Simulation summary

Zr$_{2}$CuAl$_{4}$ intermetallic (#63) by DFT (r2SCAN) → Bader partial charge averaged over Zr sites 1.22 e, Bader partial charge averaged over Cu sites -2.50 e, Bader partial charge averaged over Al sites 0.02 e
CuCoS4 (P21/c) by DFT (r2SCAN) → Bader partial charge averaged over Cu sites 0.66 e, Bader partial charge averaged over Co sites 0.76 e, Bader partial charge averaged over S sites -0.35 e
CsH$_{3}$Li$_{2}$S$_{3}$ (#11) by DFT (r2SCAN) → Bader partial charge averaged over Cs sites 0.85 e, Bader partial charge averaged over Li sites 0.88 e, Bader partial charge averaged over H sites -0.03 e, Bader partial charge averaged over S sites -0.85 e
YScPtAu (P4mm) by DFT (r2SCAN) → Bader partial charge averaged over Y sites 1.73 e, Bader partial charge averaged over Sc sites 1.67 e, Bader partial charge averaged over Pt sites -1.84 e, Bader partial charge averaged over Au sites -1.56 e
Mg$_{3}$Al$_{8}$ intermetallic (#12) by DFT (r2SCAN) → Bader partial charge averaged over Mg sites 1.53 e, Bader partial charge averaged over Al sites -0.57 e
Cr2AgAu9 (P4/mmm) by DFT (r2SCAN) → Bader partial charge averaged over Cr sites 1.01 e, Bader partial charge averaged over Ag sites 0.28 e, Bader partial charge averaged over Au sites -0.26 e
Sc3CuC4 (Immm) by DFT (r2SCAN) → Bader partial charge averaged over Sc sites 1.66 e, Bader partial charge averaged over Cu sites -0.01 e, Bader partial charge averaged over C sites -1.24 e
YNbRu$_{2}$ intermetallic (#123) by DFT (r2SCAN) → Bader partial charge averaged over Y sites 1.50 e, Bader partial charge averaged over Nb sites 1.25 e, Bader partial charge averaged over Ru sites -1.37 e
Hf2(PO4)2(SO4) (Cc) by DFT (r2SCAN) → Bader partial charge averaged over Hf sites 2.86 e, Bader partial charge averaged over P sites 3.93 e, Bader partial charge averaged over S sites 4.19 e, Bader partial charge averaged over O sites -1.48 e
RbCdRuCl$_{6}$ (rubidium cadmium ruthenium chloride) (#5) by r2SCAN+rVV10 → Bader partial charge averaged over Rb sites 0.89 e, Bader partial charge averaged over Cd sites 1.21 e, Bader partial charge averaged over Ru sites 1.24 e, Bader partial charge averaged over Cl sites -0.56 e
Cr4Ir5Zn (P4/mmm) by DFT (r2SCAN) → Bader partial charge averaged over Cr sites 0.98 e, Bader partial charge averaged over Ir sites -0.89 e, Bader partial charge averaged over Zn sites 0.50 e
TaNbRhPt intermetallic (#47) by DFT (r2SCAN) → Bader partial charge averaged over Ta sites 1.15 e, Bader partial charge averaged over Nb sites 1.07 e, Bader partial charge averaged over Rh sites -0.82 e, Bader partial charge averaged over Pt sites -1.40 e
Nb$_{2}$V$_{3}$Ni intermetallic (#194) by DFT (r2SCAN) → Bader partial charge averaged over Nb sites 0.56 e, Bader partial charge averaged over V sites 0.09 e, Bader partial charge averaged over Ni sites -1.37 e
Sr$_{2}$MgNiIn$_{6}$ intermetallic (#164) by DFT (r2SCAN) → Bader partial charge averaged over Sr sites 1.34 e, Bader partial charge averaged over Mg sites 1.45 e, Bader partial charge averaged over Ni sites -0.64 e, Bader partial charge averaged over In sites -0.58 e
V5Cr4Ni (P4/mmm) by DFT (r2SCAN) → Bader partial charge averaged over V sites 0.55 e, Bader partial charge averaged over Cr sites -0.43 e, Bader partial charge averaged over Ni sites -1.04 e
C$_{8}$H$_{9}$BrF$_{3}$NO (#1) by r2SCAN+rVV10 → Bader partial charge averaged over C sites 0.48 e, Bader partial charge averaged over H sites 0.09 e, Bader partial charge averaged over O sites -1.23 e, Bader partial charge averaged over N sites -1.31 e, Bader partial charge averaged over Br sites -0.12 e, Bader partial charge averaged over F sites -0.67 e
PoRb$_{8}$Sb$_{2}$ (#71) by r2SCAN+rVV10 → Bader partial charge averaged over Rb sites 0.69 e, Bader partial charge averaged over Sb sites -2.01 e, Bader partial charge averaged over Po sites -1.51 e
Sr2Sc2Sb2S (I4/mmm) by r2SCAN+rVV10 → Bader partial charge averaged over Sr sites 1.38 e, Bader partial charge averaged over Sc sites 1.48 e, Bader partial charge averaged over Sb sites -2.00 e, Bader partial charge averaged over S sites -1.72 e
Zr$_{3}$NiRh$_{2}$Ga$_{3}$ intermetallic (#189) by DFT (r2SCAN) → Bader partial charge averaged over Zr sites 1.63 e, Bader partial charge averaged over Ni sites -0.91 e, Bader partial charge averaged over Rh sites -1.64 e, Bader partial charge averaged over Ga sites -0.23 e
Sr7YbIr2O12 (R32) by DFT (r2SCAN) → Bader partial charge averaged over Sr sites 1.57 e, Bader partial charge averaged over Yb sites 1.90 e, Bader partial charge averaged over Ir sites 1.43 e, Bader partial charge averaged over O sites -1.31 e
Y5Ni2Te2 (Cmcm) by r2SCAN+rVV10 → Bader partial charge averaged over Y sites 1.35 e, Bader partial charge averaged over Ni sites -1.77 e, Bader partial charge averaged over Te sites -1.61 e
Y$_{5}$Cu$_{2}$Au intermetallic (#140) by DFT (r2SCAN) → Bader partial charge averaged over Y sites 1.33 e, Bader partial charge averaged over Cu sites -1.86 e, Bader partial charge averaged over Au sites -2.96 e
K$_{2}$MnRh$_{2}$S$_{6}$ (potassium manganese rhodium sulfide) (#12) by DFT (r2SCAN) → Bader partial charge averaged over K sites 0.82 e, Bader partial charge averaged over Mn sites 1.36 e, Bader partial charge averaged over Rh sites 0.63 e, Bader partial charge averaged over S sites -0.71 e
CaCo2B6 (Immm) by DFT (r2SCAN) → Bader partial charge averaged over Ca sites 1.38 e, Bader partial charge averaged over Co sites 0.28 e, Bader partial charge averaged over B sites -0.32 e
Sc$_{6}$RuAl$_{3}$ intermetallic (#11) by DFT (r2SCAN) → Bader partial charge averaged over Sc sites 1.28 e, Bader partial charge averaged over Ru sites -2.75 e, Bader partial charge averaged over Al sites -1.63 e
HgMnAl$_{4}$Se$_{8}$ (mercury manganese aluminum selenide) (#81) by r2SCAN+rVV10 → Bader partial charge averaged over Hg sites 0.43 e, Bader partial charge averaged over Mn sites 1.14 e, Bader partial charge averaged over Al sites 2.22 e, Bader partial charge averaged over Se sites -1.31 e
LaCo6Ge6 (P6/mmm) by DFT (r2SCAN) → Bader partial charge averaged over La sites 1.35 e, Bader partial charge averaged over Co sites -0.09 e, Bader partial charge averaged over Ge sites -0.14 e
Sc5MgCo4 (P4/mmm) by DFT (r2SCAN) → Bader partial charge averaged over Sc sites 1.36 e, Bader partial charge averaged over Mg sites -0.03 e, Bader partial charge averaged over Co sites -1.69 e
Cr₂Li₃Te₆U (C2/m) by r2SCAN+rVV10 → Bader partial charge averaged over Li sites 0.90 e, Bader partial charge averaged over Cr sites 1.03 e, Bader partial charge averaged over U sites 1.72 e, Bader partial charge averaged over Te sites -1.08 e
RbAg$_{2}$F$_{7}$ (rubidium silver fluoride) (#15) by DFT (r2SCAN) → Bader partial charge averaged over Rb sites 0.94 e, Bader partial charge averaged over Ag sites 1.54 e, Bader partial charge averaged over F sites -0.57 e
La$_{4}$O$_{4}$S$_{2}$Se (#38) by DFT (r2SCAN) → Bader partial charge averaged over La sites 2.06 e, Bader partial charge averaged over O sites -1.36 e, Bader partial charge averaged over Se sites -1.26 e, Bader partial charge averaged over S sites -0.77 e
PdAu$_{5}$In$_{2}$ intermetallic (#55) by DFT (r2SCAN) → Bader partial charge averaged over Pd sites -0.20 e, Bader partial charge averaged over Au sites -0.32 e, Bader partial charge averaged over In sites 0.90 e